* HfFeSbO$_6$ (100) (P4$_2$nm), outermost layer 3 O, subsurface FeHfSb: r2SCAN+U surface energy 1.37 J m-2
* Y$_2$NS (10$\bar{1}$4) (R$\bar{3}$m), outermost layer Y, subsurface NS: r²SCAN surface energy 0.89 J m-2
* SnMgAsP (010) (Cc), outermost layer SnAsP, subsurface Mg: r2SCAN+rVV10 surface energy 0.82 J m-2
* V$_2$NiO$_6$ (110) (C2/c), outermost layer O (out of VO$_2$), subsurface VO (out of VO$_2$) and O: r2SCAN+U surface energy 0.41 J m-2
* TaCr$_3$Cu$_2$S$_8$ (10$\bar{1}$1) (R$\bar{3}$m), outermost layer half a layer of Cr, subsurface Cu: r²SCAN surface energy 0.82 J m-2
* YbPd2Si2 (I4/mmm), (103) surface, ending in Pd over Si: r²SCAN surface energy 1.26 J m-2
* CeTeCl (001) (Pnma), outermost layer Cl, subsurface Ce: r2SCAN+rVV10 surface energy 0.56 J m-2
* CrB-type NbB (010) (Cmcm), outermost layer Nb, subsurface B: r²SCAN surface energy 3.46 J m-2